r2SCAN-D4//ωB97X-D3(BJ) predicts that the gas-phase dissociative electron attachment e⁻ + MgF(OH) → MgF⁻ + OH (remark: not checked against measurements) has a thermochemical threshold energy at 0 K of 3.22 eV.
HSE06 predicts that a Na-for-Si substitution in 4H-CSi (site 2a, first coordination shell 4 × C, average site–C distance 1.88 Å) (remark: the host's gap may be too narrow) has a transition level above valence band (+1/0) of 0.49 eV, a transition level below conduction band (+1/0) of 2.65 eV, a transition level above valence band (0/-1) of 1.45 eV, a transition level below conduction band (0/-1) of 1.69 eV, a transition level above valence band (-1/-2) of 1.80 eV and a transition level below conduction band (-1/-2) of 1.34 eV.
PBEsol on r2SCAN geometries predicts that the (111) coherent twin boundary in SZn (F-43m, #216) (ortho-twin) (remark: not checked against measurements) has a fault energy of 6.0 mJ/m².
optB88-vdW//rev-vdW-DF2 gives the step with initial state cyclo[C(C(C)(CH$_3$))CHCHC(C)CHCH]* and final state cyclo[C(C(C)(CH$_3$))CHCC(C)CHCH]* + H* on Ru (10-11) (remark: not checked against measurements) a reaction energy (each species adsorbed separately) of 0.12 eV.
r2SCAN+rVV10 predicts that the reaction Si-H + HF → Si-F + H2 of one molecule with one Si-H bond in hydrogenated amorphous silicon nitride (SiN:H) with 20% H (modelled as Si44N62H26) (at one 1.48 Å bond picked for a low transition state, with the attacked Si bonded to H at 1.48, N at 1.69, N at 1.72 and N at 1.78 Å, and the leaving H to 1 Si) (remark: the glass is a bond-switching model) has a zero-point correction to the energy of the molecule beside the bond before it reacts (relative to the free gas and the empty glass) of 0.05 eV and a zero-point correction to the reaction energy (from the free gas and the empty glass, with the by-product removed to the gas) of -0.14 eV.
scalar-relativistic r2SCAN predicts that an isolated pair of neutral O and Hg atoms (lowest electronic state found, spin-unrestricted) has a net number of unpaired spins (1.8 Å apart) of 0.00 and a net number of unpaired spins (2 Å apart) of 2.
harmonic transition-state theory on r2SCAN+rVV10//rev-vdW-DF2 gives the reaction Mo(NH2)Br3* → Mo(NH)Br3* + H* on Mo/N-terminated β-Mo2N(001) (remark: the same calculation in rev-vdW-DF2 missed its lab check on barriers; may include the slab's own magnetism) a log10 of the forward rate constant in s⁻¹ (200 °C) of -2.2, a log10 of the forward rate constant in s⁻¹ (300 °C) of 0.5 and a log10 of the forward rate constant in s⁻¹ (400 °C) of 2.5.
transition-state theory on optB88-vdW//r2SCAN+rVV10 (no better than guessing on published processes) predicts that the initial uptake of (1-ethyl-1,4-cyclohexadiene)(ethylbenzene)ruthenium after the inhibitor butylphosphonic acid (100 Pa; a full layer wherever it stays) on clean (0001) surface of ruthenium in comparison with amorphous SiO$_2$ bearing 4.1 OH per square nanometer (10 Pa precursor partial pressure) (remark: r2SCAN+rVV10 missed its lab check on sticking probabilities; first steps on ideal surfaces, not a film's selectivity; one patch of a glass that a learned potential made; the reference surface relaxed to a lower form; the slab has a lower form; this approach missed its lab check on selectivity; uptake on Ru(0001) may be too low; uptake on SiO2 may be too low) has a log10 of the uptake rate on Ru(0001) over that on SiO2 (150 °C) of -44.6 and a log10 of the uptake rate on Ru(0001) over that on SiO2 (250 °C) of -36.9.
harmonic transition-state theory on r2SCAN+rVV10//rev-vdW-DF2 gives SiI$_2$_ad → SiI_ad + I_ad on δ-Ni$_2$Si (100) (Ni-terminated, axes b < a < c) (remark: the same calculation in rev-vdW-DF2 missed its lab check on barriers; the saddle has no imaginary mode on a rigid slab) a log10 of the reaction probability per collision from the gas (300 °C) of 0.0.
r2SCAN ΔSCF on r2SCAN+rVV10 geometries predicts that a Cl atom (bonded to Ta; Cl-Ta 2.26 Å; one of 2 alike) of intact adsorbed TaCl5 on amorphous Al$_2$O$_3$ surface at a coverage of 7.2 F atoms per nm² (0.90 nm⁻² coverage) (remark: its lab check passed, but had no case like this; one small patch, and a learned potential made the glass; the surface is metastable, as it has a lower form; a bond of the surface opens) has a core-level Cl 2p3/2 binding energy (from the vacuum level of the adsorbate-free surface, calibrated to one measured line) of 205.62 eV.
HSE06 (relaxed in HSE06) predicts that one added water molecule (whole or as two hydroxyls) in amorphous InGaZnO4 (at a site beside a void where it rests at charge 0 as two hydroxyls, with O bonded to Zn at 2.09 Å, In at 2.16 Å, In at 2.56 Å, and O bonded to In at 2.16 Å, In at 2.18 Å) (remark: a learned potential made the glass; not checked against measurements, and a related check on crystals missed; one site in one model) has an energy as two hydroxyls less that as the whole molecule of -0.21 eV.
PBE0-D3(BJ)//ωB97X-D3(BJ) gives the gas-phase dissociation Et2S → CH3CH2S + C2H5 (parent molecule: diethyl sulfide) (remark: not checked against measurements) a bond dissociation energy at 0 K of 2.95 eV.
r2SCAN on r2SCAN+rVV10 geometries predicts that boron substituting for aluminum at the 180-degree domain wall on (10-10) in wurtzite AlN (IDB*-type inversion domain wall (zigzag), defect in the 0 charge state, areal defect density 1/185 Å⁻², flat-wall migration) (remark: not checked against measurements) has a barrier for the wall to step through the defect (easier direction) of 5.649 eV, a barrier for the wall to step through the defect (harder direction) of 5.730 eV, a highest overall climb for the wall to pass the defect (easier direction) of 6.188 eV, a highest overall climb for the wall to pass the defect (harder direction) of 6.188 eV and a barrier for the same area of wall without the defect of 6.017 eV.
LAK on r2SCAN geometries gives an In atom (neighbours O at 2.08, 2.09, 2.14, 2.19 and 2.43 Å; nearest metal Ga at 3.33 Å; 3.09 Å from the defect) at interstitial H (charge 0; as H on metal; nearest metals Ga at 2.1 Å, Ga at 2.2 Å, Ga at 2.9 Å, Ga at 2.9 Å and In at 3.1 Å) in In-Ga-O in the amorphous phase (In:Ga at. ratio 1:5) (remark: a learned potential made the glass; the structure isn't a minimum in HSE06; this form is never the stable one in HSE06) a net s spin on the atom (in its PAW sphere) of -0.002 electrons, a net p spin on the atom (in its PAW sphere) of -0.003 electrons and a net d spin on the atom (in its PAW sphere) of 0.000 electrons.
transition-state theory on r2SCAN+rVV10 predicts that the reaction Hf(NMe2)4 → C8H23HfN4* + H* (by C-H scission; Hf(NMe2)4 = tetrakis(dimethylamido)hafnium) at a full inhibitor layer of (dimethylamino)trimethylsilane (bound by SiMe3(NMe2) + H* → SiC3H9* + C2H7N; 2.5 per nm²) on disordered RuO2 layer on Ru(0001), with 3.8 OH per nm² (a model of ruthenium's native oxide) (1.57 nm² cell, gas at 10 Pa) (remark: not checked against measurements; one patch of a glass that a learned potential made; the product can fall back, so it assumes a further step that takes 1 s; with estimated vibrations) has a log10 of the net rate per site in s⁻¹, ignoring competing reactions (150 °C) of -17.1, a log10 of the net rate per site in s⁻¹, ignoring competing reactions (250 °C) of -17.4 and a log10 of the net rate per site in s⁻¹, ignoring competing reactions (350 °C) of -17.5.
transition-state theory on r2SCAN+rVV10 gives the reaction Si-H* + AlMe3 → Si-AlMe2* + CH4 (ligand exchange on a hydrogen-ended surface) on Si$_{0.5}$Ge$_{0.5}$ (100) (2x1, H termination, 1 H/dimer atom) (1.22 nm² simulation cell) (remark: not checked against measurements; one random arrangement of the alloy) a log10 of the rate of crossing the barrier in s⁻¹ (from the gas at 1 Torr, per free site, 100 °C) of -5.8, a log10 of the rate of crossing the barrier in s⁻¹ (from the gas at 1 Torr, per free site, 200 °C) of -4.5, a log10 of the rate of crossing the barrier in s⁻¹ (from the gas at 1 Torr, per free site, 300 °C) of -3.6, a log10 of the rate of crossing the barrier in s⁻¹ (from the gas at 1 Torr, per free site, 400 °C) of -3.0, a log10 of the rate constant of crossing the barrier in s⁻¹ (from the adsorbed state, 100 °C) of 0.3 and a log10 of the rate constant of crossing the barrier in s⁻¹ (from the adsorbed state, 200 °C) of 2.9.
HSE06-D3(BJ)//r2SCAN+rVV10 gives the reaction CH3* + H* → CH4(g) (recombinative desorption) at two neighbouring top atoms (In-CH3 and Ga-H) on H/GaN(0001), with the reaction site excluded from the H coverage (H on 3 of every 4 surface atoms, 1.05 nm² slab cell) (remark: r2SCAN+rVV10 missed its lab check on barriers) an activation barrier of 2.70 eV and a reverse barrier (from the adsorbed products) of 1.71 eV.
HSE06 predicts that a Pt-for-In substitution in bixbyite In$_2$O$_3$ (Ia-3, #206) (site 8a, first coordination shell 6 × O, average site–O distance 2.18 Å) (remark: this charge state isn't settled) has a distance from the Pt atom to its nearest neighbour, O (charge +2) of 1.95 Å, a displacement of the Pt atom from the lattice site (charge +2) of 0.00 Å, a distance from the Pt atom to its nearest neighbour, O (charge +1) of 2.03 Å and a displacement of the Pt atom from the lattice site (charge +1) of 0.01 Å.
r²SCAN gives vacancy-mediated migration of Ni in Si$_2$Ti (Fddd, #70) (Si-site substitutional–vacancy pair, vacancy also on the Si site, a shortest and c longest axis) (remark: this method missed its lab check) an activation energy of diffusion at a fixed vacancy concentration of 0.40 eV.
r2SCAN+rVV10 gives Ca-doped polar orthorhombic Hf$_{0.5}$Zr$_{0.5}$O$_2$ (Pca2₁) with Ca on 3.12% of cation sites and charge-compensating vacancies on 1.56% of O sites ((001) layer biaxially strained by 0%, one Zr$_{16}$Hf$_{15}$CaO$_{63}$ quasirandom cell, no configurational averaging) (remark: not checked against measurements) a mean static permittivity (at fixed strain) of 23.0, a static permittivity normal to the film (at fixed strain) of 24.7, a mean optical permittivity of 4.83, a static permittivity along the long axis a (at fixed strain) of 20.0, a static permittivity along b (at fixed strain) of 24.2 and a static permittivity along the polar axis c (at fixed strain) of 24.7.
r²SCAN predicts that P$_2$Rh$_2$Sr (I4/mmm, #139) (r2SCAN-relaxed structure) has a mean Fermi velocity of 5.32 ×10⁵ m/s.
LDA gives La,Ta-codoped polar orthorhombic HfO$_2$ (Pca2₁) with 6.25% La and 6.25% Ta on the cation sites (stress-free, one Hf$_{28}$La$_2$Ta$_2$O$_{64}$ SQS, homogeneous ferroelectric reversal along the tetragonal-mediated path) (remark: not checked against measurements) a switching barrier of 54.4 meV per formula unit, an energy of the reversed state relative to the start, with the dopants left in place of -5.9 meV per formula unit and a spontaneous polarization (half the charge switched along c) of 54.7 μC/cm².
transition-state theory on ωB97M-V//r2SCAN+rVV10 predicts that aniline adsorbed on amorphous Si$_3$N$_4$ functionalized with fluorine at 4.3 atoms/nm² and NH at 4.3 groups/nm² (at a gas pressure of 10 Pa, in a 1.16 nm² simulation cell) (remark: not checked against measurements; one patch of a glass that a learned potential made; the slab has a lower form) has a log10 of the equilibrium fractional coverage by the intact molecule, ignoring reactions (250 °C) of -5.9.
PBE0-D3(BJ)//ωB97X-D3(BJ) gives the gas-phase dissociative electron attachment e⁻ + WOF4(AsH3) → WOF4⁻ + AsH3 (remark: not checked against measurements) a thermochemical threshold energy at 0 K of -1.94 eV.